First-principles data

[r2SCAN+D4] In3Ga3Se4Te2 in Cm, isolated sheet, 1 layer (remark: doubtful: it includes the strain energy of another functional's geometry): formation energy = -0.51 eV/atom
[GGA-PBEsol] AlB2N3 in Pm, C substituting for N (site 4 of 6), 1 in 36 (remark: doubtful: the cell isn't fully relaxed): net spin moment of the cell = 1 μB, largest spin moment on one atom = 0.326 μB
[GGA-PBEsol] SrIrRh2Ga4 in R-3m: elastic constant C33 = 118.6 GPa, elastic constant C44 = 52.64 GPa, Poisson's ratio (Hill average) = 0.266, longitudinal speed of sound in a polycrystal = 4.354 km/s, transverse speed of sound in a polycrystal = 2.457 km/s, elastic Debye temperature = 313.4 K
[EV93] SnO in P212121, (010) surface, 5.4 Å film: electron affinity = 2.56 eV [expt.: SnO (P4/nmm): electron affinity 3.8 eV (printed film about 4 nm thick, UPS)]
[HSE] (100)-oriented LaCu2GaSn surface in P4/nmm, 8.7 Å film: density of states within about 0.2 eV of the Fermi level = 0.528 states/eV per atom
[PBEsol+DMFT] (11-20)-oriented TaFeB4 surface in P6/mmm, 6.2 Å film: largest lasting moment of a d shell in the paramagnet = 0.878 μB, largest instantaneous moment of a d shell = 1.877 μB, mass enhancement of the quasiparticles = 1.775
[HISS] (010)-oriented ScBi2S4Cl surface in C2/m, 9.8 Å film: theoretical smallest direct gap = 2.155 eV
[SCAN+rVV10] HfZrGe2 in R-3m, neutral hafnium vacancy (VHf), 52-atom cell, from the pure elements (remark: doubtful: it includes the strain energy of another functional's geometry): formation energy = 4.33 eV
[HSE] NaAgF2 in C2/m, (100) surface, 10.9 Å film: theoretical band gap = 3.66 eV
[r2SCAN+D3(BJ)] Hf2TaSe3Te3 in P3m1, neutral tellurium vacancy (VTe) (site 1 of 3), 36-atom cell, from the pure elements: formation energy = 3.20 eV
[HSE] hexagonal ZrO in P-62m, Re substituting for Zr (3-fold site), 1 in 18: density of states within about 0.4 eV of the Fermi level = 0.182 states/eV per atom
[GGA-PBEsol] fergusonite YNbO4 in C2/c, Cu substituting for Nb, 1 in 4: substitution energy = 11.84 eV
[vdW-DF-cx] Ba3LaAg4 in P4/mmm, neutral Ba-on-La antisite, 32-atom cell: density of states within about 0.4 eV of the Fermi level = 0.831 states/eV per atom
[LDA+U] LiCrBr4 in P2/m, isolated sheet, 1 layer: hole mass (harmonic mean over directions) = 0.831 m_e, largest spin moment on one atom = 3.195 μB
[HSE] CsRbIn2O2 in Cm, (010) surface, 7.1 Å film (remark: doubtful: the cells may differ in a second way, such as a distortion that only some of them made, so their differences needn't come from the stated change): theoretical band gap = 1.60 eV
[GGA-PBEsol] (110)-oriented CrB-type HfAl surface, 12.3 Å film: work function = 3.29 eV
[r²SCAN] (010)-oriented WSi2C3 surface in Imm2, 14.3 Å film: mean distance to the nearest neighbour = 1.863 Å, distance between the film's outermost nuclei = 12.95 Å, shortest distance between two atoms = 1.759 Å
[r2SCAN+SOC] HfTaN in P4/nmm: density of states within about 0.4 eV of the Fermi level = 0.427 states/eV per atom
[GGA-PBEsol] (100)-oriented AgCd2GaS4 surface in I-42m, 14.4 Å film: surface energy = 0.67 J/m2
[DFT-LDA] (110)-oriented RuRh2Pt surface in P4mm, 5.7 Å film (remark: doubtful: it includes the strain energy of another functional's geometry): surface energy = 3.17 J/m2
[r2SCAN+rVV10] HfSe3 in P21/m, magnesium substitutional on hafnium (MgHf), 12.5% Mg (remark: doubtful: the cells may differ in a second way, such as a distortion that only some of them made, so their differences needn't come from the stated change): mean distance from the doped site to its 8 nearest neighbours = 2.840 Å
[r²SCAN] (010)-oriented LaAu3As2 surface in P-1, 14.1 Å film: density of states within about 0.2 eV of the Fermi level = 0.139 states/eV per atom
[r²SCAN] SrCaAg in C2/m: formation energy = -0.21 eV/atom
[DFT-LDA] (010)-oriented FeIr5 surface in Cm, 4.1 Å film: density of states within about 0.2 eV of the Fermi level = 1.514 states/eV per atom, spin polarisation near the Fermi level = -0.48 %, largest spin moment on one atom = 2.920 μB
[r2SCAN+SOC] Ta3Mo in I4/mmm, (100) surface, 4.6 Å film: work function = 4.64 eV
[GGA-PBEsol] RhCu2Al3 in P4/mmm: lowest optical phonon at the zone centre (negative if imaginary) = 116.5 cm⁻¹
[PBEsol+DMFT] VNbW2O10 in P4mm: largest lasting moment of a d shell in the paramagnet = 0.819 μB, largest instantaneous moment of a d shell = 1.575 μB
[r²SCAN] ZrIrAs in P-62m, (10-10) surface, 22.7 Å film (remark: doubtful: it includes the strain energy of another functional's geometry): surface energy = 1.71 J/m2
[DFT-LDA] RbC2N2I3 in Pmmn, Se substituting for I (1-fold site), 1 in 12 (remark: doubtful: it includes the strain energy of another functional's geometry): substitution energy = 1.38 eV
[HSE] (001)-oriented Au3GaSn surface in P21/m, 8.6 Å film (remark: doubtful: it includes the strain energy of another functional's geometry): surface energy = 0.64 J/m2
[GGA-PBEsol] Y4PtAl3 in Pmm2, gallium substitutional on platinum (GaPt), 1 in 4: substitution energy = 1.19 eV
[r²SCAN] (010)-oriented PtNiCu2Al6 surface in Cm, 4.1 Å film: mean distance to the nearest neighbour = 2.445 Å, distance between the film's outermost nuclei = 2.179 Å, shortest distance between two atoms = 2.380 Å